DFT results

## Sc2H2ClBr3 (space group P3m1)
PET-MAD-S 1.6+D3(BJ) (machine-learned potential) results
remark: without LO-TO splitting
highest optical phonon frequency at Γ: 1111 cm^-1

## LaSc3O6 (space group R-3)
DFT (PBEsol) results
remark: without LO-TO splitting
highest optical phonon frequency at Γ: 618 cm^-1

## VPd2Au (space group P4/mmm), -1.5% uniaxial strain along [100]
r2SCAN meta-GGA results
remark: without LO-TO splitting
highest optical phonon frequency at Γ: 280 cm^-1

## Co3Si (space group Pm-3m)
MACE-MPA-0 (machine-learned potential) results
remark: without LO-TO splitting
highest optical phonon frequency at Γ: 287 cm^-1

## InSiS3 (space group P-31m)
PET-OMat-S+D3(BJ) (machine-learned potential) results
remark: without LO-TO splitting
highest optical phonon frequency at Γ: 609 cm^-1

## KTaAs2 (space group I-42d)
DFT (PBEsol) results
remark: without LO-TO splitting
highest optical phonon frequency at Γ: 296 cm^-1

## kotulskite (PdTe) (space group P6_3/mmc), -2.25% uniaxial strain along [0001], other dimensions held
HISS results
remark: without LO-TO splitting
highest optical phonon frequency at Γ: 207 cm^-1

## In2Ga2N3As (space group Pmm2), on the lattice of In2Al2N3As
HSE06 hybrid DFT results
remark: without LO-TO splitting
highest optical phonon frequency at Γ: 596 cm^-1

## Ga2Al3P3As2 (space group R3m)
DFT (PBEsol) results
remark: without LO-TO splitting
highest optical phonon frequency at Γ: 445 cm^-1

## NaPt2Te3 (space group R-3m)
r2SCAN meta-GGA results
remark: without LO-TO splitting
highest optical phonon frequency at Γ: 184 cm^-1

## MgTaCo2 (space group P4/mmm), +1.6% biaxial strain in the (001) plane
DFT (PBEsol) results
remark: without LO-TO splitting
highest optical phonon frequency at Γ: 330 cm^-1

## B2NP (space group Pmn2_1)
DFT (PBEsol) results
remark: without LO-TO splitting
highest optical phonon frequency at Γ: 996 cm^-1

## Co2GaGe (space group Fm-3m)
HSE06 hybrid DFT results
remark: without LO-TO splitting
highest optical phonon frequency at Γ: 216 cm^-1

## Hf4InAl (space group P-6m2)
DFT (PBEsol) results
remark: without LO-TO splitting
highest optical phonon frequency at Γ: 277 cm^-1

## CaNi3Al2 (space group P6/mmm), at 4 GPa
DFT (PBEsol) results
remark: without LO-TO splitting
highest optical phonon frequency at Γ: 417 cm^-1

## Hf2V3Ni (space group R-3m)
DFT (PBEsol) results
remark: without LO-TO splitting
highest optical phonon frequency at Γ: 317 cm^-1